First-principles data

Q: What does DFT (r2SCAN) give for a substitutional Mg impurity at the Sn site in rutile SnO₂ (P4₂/mnm) (charge -2)?
A: The Bader charge of O (mean over 6 atoms 2.1 Å from the defect's centre) is -1.32 e, the Bader charge of Sn (mean over 2 atoms 3.1 Å from the defect's centre) is 2.56 e, the Bader charge of O (mean over 4 atoms 3.6 Å from the defect's centre) is -1.29 e and the Bader charge of Sn (mean over 3 atoms 3.7 Å from the defect's centre) is 2.56 e.

Task: estimate the PBEsol ΔSCF on r²SCAN+rVV10 geometries result for a C atom (in C14H17Ru; bonded to 3 C and Ru; C-C 1.43 to 1.50 Å, C-Ru 2.17 Å) of the adsorbed product of the step Ru(EtCp)2 → C14H17Ru* + H* (Ru(EtCp)2 dissociates at a C-H bond of an ethyl's CH3) on bare Ru(0001) slab (coverage 0.99 per nm²) (remark: not checked against measurements; the product may have lower forms; the hole is probably overscreened in this small cell; a charge-transfer final state, so the main line may lie higher).
Answer: core-level C 1s binding-energy shift (relative to C bonded to 3 C and Ru in gaseous Ru(EtCp)2, after adding the adsorbate-free surface's work function) 0.55 eV